First-principles data

* cubic LaCuO3: r²SCAN+U net moment 0.0 μB/atom
* AuInGa2As2Te2 (#115): DFT (r2SCAN) net moment 0.0 μB/atom
* Ba2Cd(PO4)2 (#166): DFT (r2SCAN) net moment 0.0 μB/atom
* HfMo2In2C2 (#194): DFT (r2SCAN) (remark: the magnetic order is undecided) net moment 0.0 μB/atom
* FeSn2(CN)6 (#147): r²SCAN+rVV10 net moment 0.0 μB/atom
* V2P4S13 (#2): r²SCAN+rVV10 net moment 0.0 μB/atom
* LaIr3B (#160): DFT (r2SCAN) net moment 0.0 μB/atom
* La5CSb3 (P63/mcm): DFT (r2SCAN) net moment 0.0 μB/atom
* ordered CdTe0.25Se0.75 (#215): HSE06+D3 net moment 0.0 μB/atom
* V2W8Mo2O35 (C2): r²SCAN+rVV10 net moment 0.0 μB/atom
* Ca3CuAu6Ge4 (Imm2): DFT (r2SCAN) net moment 0.0 μB/atom
* Ta4CoSe2 (#139): r²SCAN+rVV10 net moment 0.3 μB/atom
* LaSb3S6 (P21/c): HSEsol net moment 0.0 μB/atom
* BiSbO3 (#14): r²SCANh net moment 0.0 μB/atom
* LaAgGaTaO6 (#4): DFT (r2SCAN) net moment 0.0 μB/atom
* K4SnO (#216): DFT (r2SCAN) (remark: the magnetic order is undecided) net moment 0.1 μB/atom
* Ca8W7TeO32 (#81): DFT (r2SCAN) net moment 0.0 μB/atom
* La2MgRe3 (#194): DFT (r2SCAN) net moment 0.0 μB/atom
* Nb11VSi11B (#44): DFT (r2SCAN) (remark: the magnetic order is undecided) net moment 0.0 μB/atom
* pyrochlore Gd2Pd2O7: hybrid DFT (HSE06) net moment 0.0 μB/atom
* Li8Ca2Cu19 (#164): r²SCAN+rVV10 net moment 0.0 μB/atom
* Ba6La2Al3IrO15 (#36): DFT (r2SCAN) net moment 0.0 μB/atom
* Ag2S (#19): r²SCANh net moment 0.0 μB/atom
* NaGd2Os5Si5 (#129): DFT (r2SCAN) (remark: the magnetic order is undecided) net moment 1.1 μB/atom
* KNaBaCu4O8 (Fmm2): r²SCAN+U net moment 0.0 μB/atom
* Cs2MgGeSe4 (#134): HSE06+D3 net moment 0.0 μB/atom
* Nb3WIr2Pt6 (C2): DFT (r2SCAN) net moment 0.0 μB/atom
* HgZn2BeO4 (#31): hybrid DFT (HSE06) net moment 0.0 μB/atom
* NaLaYAl7C7 (#156): DFT (r2SCAN) net moment 0.0 μB/atom
* La2Rh2Au (Cmmm): DFT (r2SCAN) net moment 0.0 μB/atom
* InVO2 (C2/m): DFT (r2SCAN) (remark: the magnetic order is undecided) net moment 0.5 μB/atom
* Y3N2 (#166): r²SCAN+rVV10 (remark: the magnetic order is undecided) net moment 0.0 μB/atom